First-principles data

r2SCAN+rVV10 fit to orders, Monte Carlo run on YMnTe4 (P4/nmm), transition: Néel finished: T_N from exchange constants fitted to spin-configuration energies = 375 K
r2SCAN+U fit to orders, Monte Carlo run on HfNa2NiO4 (P2/m), transition: Néel finished: T_N from exchange constants fitted to spin-configuration energies = 11 K